| Formula | Space group | System | Theory | Remark | Interatomic distance from Re to each of its 3 nearest Si among the neighbours of Re and of its original site [Å] | k_stretch(Re–Si) for the 3 nearest Si neighbouring Re or its starting site [eV/Å²] | Shortest Re–C distance among the neighbors of Re and of its initial site [Å] | Longitudinal spring constant between rhenium and its nearest carbon atom among the neighbors of its relaxed and initial positions [eV/Å²] | Re–C distance for the 2nd to 3rd nearest C atoms among the neighbors of Re and of its initial site [Å] | k_stretch(Re–C) for the 2nd–3rd nearest C neighbouring Re or its starting site [eV/Å²] |
|---|---|---|---|---|---|---|---|---|---|---|
| 4H-silicon carbide | P63mc, hexagonal | rhenium substitutional on carbon, off-center Re_C at the k site of the 4H polytype, +1 charge state with 2 unpaired electrons | DFT-PBEsol | from a small supercell, whose images affect the defect strongly | 2.22 | 19.6 | 2.31 | 5.4 | 2.36 | 3.4 |